Simulation summary

1. AlInGa4P4Sb2 [P1]: optB86b-vdW (remark: doubtful: it includes the strain energy of another functional's geometry) energy of mixing from InGa2P2Sb and AlGa2P2Sb in the Cm structure 2.022 meV/atom